Formula	Space group	Case	Theory	Remark	Result
L12 Rh$_3$Ti	-	-	PBEsol+SOC	-	density of states within about 0.2 eV of the Fermi energy 0.936 states/eV per atom
Bi2TiAlO6	No. 87	pressure: 3 GPa	LDA	doubtful	density of states within about 0.2 eV of the Fermi energy 0.330 states/eV per atom
Fe-Pt-Ni compound Fe$_2$PtNi	Pmmm, no. 47	-	r2SCAN	-	density of states within about 0.2 eV of the Fermi energy 0.574 states/eV per atom; mean carrier speed at the Fermi energy 4.827 10⁵ m/s; spin polarisation in the vicinity of the Fermi level -50.92 %; maximum atom-resolved spin moment 3.015 μB
Co$_3$In$_2$Te$_2$ (cobalt indium telluride)	R$\bar{3}$m, no. 166	-	LDA	-	density of states within about 0.2 eV of the Fermi energy 1.086 states/eV per atom; spin polarisation in the vicinity of the Fermi level -36.99 %; maximum atom-resolved spin moment 0.428 μB